Crystal & Symmetry & Theory & Result \\
\hline
Ge2SiO6 & C2/m, No. 12 & r²SCAN+rVV10 & density 4.90 g/cm³; energy above competing phases 112 meV/atom; cohesive energy 5.51 eV/atom \\
Ga4Fe2Li & I4/mmm, No. 139 & GGA-PBE & magnetic moment 0.00 μB/atom \\